First-principles data

Crystal; System; Method; Remark; Result
vacancy-compensated Mg-doped Pca2₁ Hf0.5Zr0.5O2, Mg on 3.12% of cation sites and vacancies on 1.56% of O sites; Zr16Hf15MgO63 SQS (one configuration), (111) film strained biaxially by +2%, collective polarization reversal, anions crossing the cation planes, Pbcm-mediated; r2SCAN+rVV10; not checked against measurements; "activation barrier for ferroelectric switching 155.1 meV per formula unit; E_reversed − E_initial (dopants fixed in place) -1.5 meV per formula unit; spontaneous polarization P_s (half the switched charge along c) 69.9 μC/cm2; out-of-plane spontaneous polarization 39.8 μC/cm2"
vacancy-compensated B-doped Pca2₁ ZrO2, B on 6.25% of cation sites and vacancies on 1.56% of O sites; stress-free, single Zr30B2O63 special quasirandom structure, lowest-barrier path found without constraints for polarization reversal in 32 formula units; r2SCAN+rVV10; "not checked against measurements; the saddle is unconfirmed"; activation barrier for ferroelectric switching 61.7 meV per formula unit
wurtzite-type AlN with gadolinium substituted on 8.33% of the cation sites; (0001) film, -2% biaxial strain, Al44Gd4N48 SQS cell, homogeneous polarization switching via the h-BN-like structure; r2SCAN+rVV10; not checked against measurements; "activation barrier for ferroelectric switching 581.9 meV per formula unit; E_reversed − E_initial (dopants fixed in place) 0.8 meV per formula unit"
wurtzite-type ZnO with magnesium substituted on 33.3% of the cation sites; (0001) film, +1% biaxial strain, Zn32Mg16O48 SQS cell, homogeneous polarization switching via the h-BN-like structure; DFT (PBEsol); not checked against measurements; "activation barrier for ferroelectric switching 148.7 meV per formula unit; E_reversed − E_initial (dopants fixed in place) -0.1 meV per formula unit"
wurtzite Al0.75Sc0.25N with 4.17% Mg on the cation sublattice and 4.17% O on the anion sublattice; zero stress, single Al34Sc12Mg2N46O2 SQS, homogeneous polarization switching via the nonpolar h-BN-like phase; r2SCAN meta-GGA; not checked against measurements; "activation barrier for ferroelectric switching 122.2 meV per formula unit; E_reversed − E_initial (dopants fixed in place) 9.8 meV per formula unit"
ZrO2 (Pca2₁) doped with Ce at 6.25% of the cation sublattice; (001) film, ε_xx = ε_yy = -2%, single SQS cell (Zr30Ce2O64), lowest unconstrained switching pathway found, 32 f.u. switched; r2SCAN meta-GGA; not checked against measurements; activation barrier for ferroelectric switching 31.2 meV per formula unit
Zr-doped Pca21 HfO2, 25% of cation sites, with (100)-layered dopants occupying adjacent cation planes in sequence; Hf24Zr8O64 cell at zero stress, coherent polarization reversal along the Pbcm pathway, O ions moving across the cation planes; r2SCAN meta-GGA; not checked against measurements; "activation barrier for ferroelectric switching 171.6 meV per formula unit; E_reversed − E_initial (dopants fixed in place) 0.0 meV per formula unit; spontaneous polarization P_s (half the switched charge along c) 68.8 μC/cm2"
w-AlN:La with La at 16.7% of cation sites, filling adjacent (0001) cation layers successively; homogeneous ferroelectric switching via the layered hexagonal (h-BN-like) state, Al40La8N48 supercell, zero external stress; r2SCAN+rVV10; not checked against measurements; "activation barrier for ferroelectric switching 388.8 meV per formula unit; E_reversed − E_initial (dopants fixed in place) 0.1 meV per formula unit; spontaneous polarization P_s (half the switched charge along c) 121.1 μC/cm2"
vacancy-compensated La-doped Pca2₁ Hf0.5Zr0.5O2, La on 6.25% of cation sites and vacancies on 1.56% of O sites; (111) film, ε_xx = ε_yy = -1%, single SQS cell (Hf15Zr15La2O63), lowest unconstrained switching pathway found, 32 f.u. switched; DFT-LDA; not checked against measurements; activation barrier for ferroelectric switching 35.7 meV per formula unit
polar orthorhombic (Pca21) ZrO2 with Sr on 3.12% of the cation sites and compensating vacancies on 1.56% of the O sites; (001) film at -1% biaxial strain, one quasi-random Zr31SrO63 cell, uniform polarization reversal with oxygen crossing the cation planes, through Pbcm; DFT-LDA; not checked against measurements; "activation barrier for ferroelectric switching 134.1 meV per formula unit; E_reversed − E_initial (dopants fixed in place) -0.1 meV per formula unit; spontaneous polarization P_s (half the switched charge along c) 64.3 μC/cm2"
wurtzite-structure AlN alloyed with B at 8.33% cation-site occupancy, B atoms filling entire columns along c; unstressed, Al44B4N48 simulation cell, polarization switching of 48 f.u. along the lowest unconstrained path identified; DFT (PBEsol); not checked against measurements; activation barrier for ferroelectric switching 84.0 meV per formula unit
polar o-phase of HfO2 (space group Pca2_1) doped with Mo at 12.5% of cation sites and charge-balanced by vacancies on 6.25% of cation sites; σ = 0, Hf26Mo4O64 SQS (one configuration), homogeneous P reversal through P4_2/nmc; DFT (PBEsol); "not checked against measurements; the tetragonal structure is distorted"; "activation barrier for ferroelectric switching 82.7 meV per formula unit; E_reversed − E_initial (dopants fixed in place) 37.8 meV per formula unit; spontaneous polarization P_s (half the switched charge along c) 41.3 μC/cm2"
wurtzite-type GaN with neodymium substituted on 16.7% of the cation sites; zero stress, single Ga40Nd8N48 SQS, homogeneous polarization switching via the nonpolar h-BN-like phase; HSE06 on r2SCAN+rVV10 geometries; not checked against measurements; activation barrier for ferroelectric switching 393.4 meV per formula unit
Gd–Si co-doped polar o-phase Hf0.5Zr0.5O2 (Pca2_1) with Gd on 6.25% and Si on 3.12% of cation sites, compensated by vacancies on 1.56% of O sites; stress-free, single Zr15Hf14Gd2SiO63 special quasirandom structure, lowest-barrier path found without constraints for polarization reversal in 32 formula units; DFT (PBEsol); not checked against measurements; activation barrier for ferroelectric switching 22.7 meV per formula unit
wurtzite GaN co-doped with Zn (8.33% of cation sites) and Ta (4.17% of cation sites); stress-free, single Ga42Zn4Ta2N48 special quasirandom structure, lowest-barrier path found without constraints for polarization reversal in 48 formula units; r2SCAN+rVV10; not checked against measurements; activation barrier for ferroelectric switching 114.4 meV per formula unit
wurtzite-type GaN with dysprosium substituted on 25% of the cation sites; stress-free, single Ga36Dy12N48 special quasirandom structure, lowest-barrier path found without constraints for polarization reversal in 48 formula units; DFT-LDA; not checked against measurements; activation barrier for ferroelectric switching 92.9 meV per formula unit
polar orthorhombic (Pca21) HfO2 with V on 6.25% of the cation sites and N on 3.12% of the anion sites; stress-free, one quasi-random Hf30V2O62N2 cell, uniform polarization reversal with oxygen crossing the cation planes, through Pbcm; DFT-LDA; not checked against measurements; "activation barrier for ferroelectric switching 141.1 meV per formula unit; E_reversed − E_initial (dopants fixed in place) 0.2 meV per formula unit; spontaneous polarization P_s (half the switched charge along c) 67.9 μC/cm2"
wurtzite Al0.75Sc0.25N with Ga on 16.7% of the cation sites; (0001) film at -1% biaxial strain, one quasi-random Al28Sc12Ga8N48 cell, lowest unconstrained path found for polarization reversal in 48 formula units; HSE06 on r2SCAN+rVV10 geometries; not checked against measurements; activation barrier for ferroelectric switching 82.6 meV per formula unit
wurtzite-type AlN with scandium substituted on 25% of the cation sites; (0001) film, ε_xx = ε_yy = +2%, single SQS cell (Al36Sc12N48), lowest unconstrained switching pathway found, 48 f.u. switched; DFT (PBEsol); not checked against measurements; activation barrier for ferroelectric switching 60.0 meV per formula unit
wurtzite-type Zn0.67Mg0.33O with strontium substituted on 8.33% of the cation sites; zero stress, single Zn28Mg16Sr4O48 SQS, homogeneous polarization switching via the nonpolar h-BN-like phase; HSE06 on r2SCAN+rVV10 geometries; not checked against measurements; activation barrier for ferroelectric switching 85.0 meV per formula unit
vacancy-compensated Ca-doped Pca2₁ ZrO2, Ca on 3.12% of cation sites and vacancies on 1.56% of O sites; film orientation (001), biaxial strain -2%, one Zr31CaO63 SQS, switching path: uniform, polar ↔ spacer layer swap; DFT (PBEsol); not checked against measurements; "activation barrier for ferroelectric switching 44.0 meV per formula unit; E_reversed − E_initial (dopants fixed in place) 23.7 meV per formula unit; spontaneous polarization P_s (half the switched charge along c) 55.4 μC/cm2"
polar Pca2₁ ZrO2 with cation-site fractions of 3.12% Lu and 3.12% Nb; σ = 0, Zr30LuNbO64 SQS (one configuration), homogeneous P reversal through P4_2/nmc; r2SCAN meta-GGA; not checked against measurements; "activation barrier for ferroelectric switching 37.4 meV per formula unit; E_reversed − E_initial (dopants fixed in place) -1.3 meV per formula unit; spontaneous polarization P_s (half the switched charge along c) 51.5 μC/cm2"
polar o-phase ZrO2 (Pca2_1) doped with Al on 6.25% of cation sites, with 1.56% of the O sites vacant for charge compensation and a further 1.56% vacant uncompensated; mechanically free, single SQS configuration Zr30Al2O62, uniform polarization flip, spacer layers turn polar and polar layers turn into spacers; DFT (PBEsol); not checked against measurements; "activation barrier for ferroelectric switching 47.6 meV per formula unit; E_reversed − E_initial (dopants fixed in place) 42.7 meV per formula unit; spontaneous polarization P_s (half the switched charge along c) 45.0 μC/cm2"
Al–Ti co-doped polar o-phase HfO2 (Pca2_1) with Al on 6.25% and Ti on 3.12% of cation sites, compensated by vacancies on 1.56% of O sites; zero external stress, single Hf29Al2TiO63 SQS cell, concerted ferroelectric switching by O migration across the cation layers via Pbcm; r2SCAN+rVV10; not checked against measurements; "activation barrier for ferroelectric switching 151.3 meV per formula unit; E_reversed − E_initial (dopants fixed in place) 12.0 meV per formula unit; spontaneous polarization P_s (half the switched charge along c) 74.2 μC/cm2"